Within r2SCAN+rVV10, the reaction Mo(CO)6 → Mo(CO)5* + CO at a full inhibitor layer of butanoic acid (bound by nPrCOOH + NH2* → C4H7O2* + NH3; 4.3 per nm²), less one molecule per cell, on amorphous Si3N4, surface groups: 4.3 NH2/nm² + 4.3 NH/nm² (slab cell with a surface area of 1.16 nm²) (remark: not checked against measurements; its edge-sharing tetrahedra may be unusually reactive; one patch of a glass that a learned potential made; the slab has a lower form) is found to have a final-state energy with products adsorbed, relative to reactants at infinite separation of 0.85 eV.

The reaction O-H* + MoO2(acac)2 → O-MoO2(acac)* + Hacac (MoO2(acac)2 = bis(acetylacetonato)dioxomolybdenum) on native oxide of tungsten, modeled as amorphous WO3 with 4.1 OH per nm² (slab cell with a surface area of 1.46 nm²) was studied in optB88-vdW//r2SCAN+rVV10 (remark: not checked against measurements; one patch of a glass that a learned potential made), where its energy of the separated products relative to the separated reactants equals -0.96 eV.

Within rev-vdW-DF2, the reaction CH2C(O)CHC(CH2)O* → CH2C(O)CHC(CH)O* + H* on Ru(10-11) (remark: not checked against measurements) is found to have a ΔEr (each adsorbed species calculated separately) of 0.13 eV.

Within r2SCAN+rVV10//rev-vdW-DF2, the reaction H2* → 2 H* on Al/Ni-terminated NiAl(110) precovered with 7.5 Cl per nm² (0.94 nm² cell) (remark: not checked against measurements) is found to have a ΔEr (each adsorbed species calculated separately) of -0.49 eV.

Within optB88-vdW//r2SCAN+rVV10, the reaction [C2H5O]* + Hf(NMe2)4 → NMe2* + [C2H5O]Hf(NMe2)3 (Hf(NMe2)4 = tetrakis(dimethylamido)hafnium) at a full inhibitor layer of ethanol (bound by EtOH + OH* → C2H5O* + H2O; 5.4 per nm²) on amorphous Al2O3 film surface with an areal OH density of 7.2/nm² (slab cell with a surface area of 1.11 nm²) (remark: not checked against measurements; in the adsorbed product the ligand only bridges to the surface; one patch of a glass that a learned potential made; the slab has a lower form) is found to have a final-state energy with products adsorbed, relative to reactants at infinite separation of -0.21 eV.

H–N bond cleavage in adsorbed NH, leaving H* and N*, on NiSi2(111) with Si termination was studied in RPBE//rev-vdW-DF2 (remark: not checked against measurements), where its ΔEr (each adsorbed species calculated separately) equals 0.66 eV.

SiClN(CH3)2* → N(CH3)2* + SiCl* on Si-terminated Mo3Si(110) was studied in rev-vdW-DF2 (remark: not checked against measurements), where its ΔEr (each adsorbed species calculated separately) equals 0.33 eV.

The reaction Si3H8 → SiH(SiH3)2* + H* on clean Si(100)-p(2×2) with buckled dimers (slab cell with a surface area of 1.18 nm²) was studied in r2SCAN+rVV10 (remark: not checked against measurements), where its final-state energy with products adsorbed, relative to reactants at infinite separation equals -2.49 eV.

Within r2SCAN+rVV10//rev-vdW-DF2, CH3CH(C)NC(CH3)O* dissociation into CH3C(O)N* and CH3CHC* on Co(0001) (remark: not checked against measurements) is found to have a ΔEr (each adsorbed species calculated separately) of -0.51 eV.

Within RPBE//rev-vdW-DF2, detachment of CH3C(O)CHC(CH2)O from the Cu adatom of Cu(CH3C(O)CHC(CH2)O)* on Cu(111), with CH3C(O)CHC(CH2)O remaining on the surface (remark: this method puts whole depositions too far uphill) is found to have a ΔEr (each adsorbed species calculated separately) of 0.56 eV.

the reaction Ti(CH3CH(CH3)O)2(NH3)* → Ti(CH3CH(CH3)O)(NH3)* + CH3CH(CH3)O* on N/Ti-terminated TiN(100) was studied in RPBE//rev-vdW-DF2 (remark: this method puts whole depositions too far uphill), where its ΔEr (each adsorbed species calculated separately) equals 1.27 eV.

Within RPBE//rev-vdW-DF2, the reaction Ti(N(CH3)2)2(Cp)* → Ti(N(CH3)2)(Cp)* + N(CH3)2* on Si-terminated C54-TiSi2(111) (remark: this method puts whole depositions too far uphill) is found to have a ΔEr (each adsorbed species calculated separately) of -0.73 eV.

Within r2SCAN+rVV10//rev-vdW-DF2, the splitting of surface-bound SiH3N(C(CH3)(NCH3))(CH3) into surface-bound SiH2N(C(CH3)(NCH3))(CH3) and one hydrogen adatom on the CoSi(100) face terminated by both cobalt and silicon (remark: not checked against measurements; the slab's lower magnetic state isn't used) is found to have a ΔEr (each adsorbed species calculated separately) of -0.13 eV.

The reaction O-H* + O-GaMe2* → (O)2GaMe* + CH4 (later ligand exchange; following O-H* + GaMe3 → O-GaMe2* + CH4; the grafted Ga is bonded to one O and one OH of the surface) on hydroxylated bixbyite In2O3(111) with 3.4×10¹⁴ cm⁻² bridging OH groups (lateral cell area of 1.78 nm²) was studied in ωB97M-V//r2SCAN+rVV10 (remark: not checked against measurements), where its energy of reaction to the separated products, best of the sites examined equals 0.87 eV.

Within rev-vdW-DF2, *MoOCl4 + *SiH3 → *MoOCl3 + *SiH3Cl on Si-terminated tetragonal-phase MoSi2(112) (remark: this method puts whole depositions too far uphill; the surface itself rearranges) is found to have a ΔEr (each adsorbed species calculated separately) of -0.17 eV.

SiH2CH3* → CH3* + SiH2* on Si-terminated NbSi2(10-12) was studied in optB88-vdW//rev-vdW-DF2 (remark: not checked against measurements), where its ΔEr (each adsorbed species calculated separately) equals -0.09 eV.